r2SCAN + harmonic transition-state theory predicts that a C adatom sitting over a second-layer C, with a dangling bond and three Si back-bonds, near the SiO$_2$ interface on polar 4H-SiC faces (0.5 Å into the amorphous SiO2 from interface 1, the Si face, (0001), of 4H-SiC against SiO2, total charge 0, reaction: among the atoms of C• + H2O, a step that breaks Si-C and O-H and forms C-H) (remark: one path at one site in one model; a more direct path may be much lower; only H's modes are counted, with one too many at the saddle; no tunnelling; not checked against measurements) has a k$_r$,H/k$_r$,D at 125 °C of 0.8 and a k$_r$,H/k$_r$,D at 400 °C of 0.9.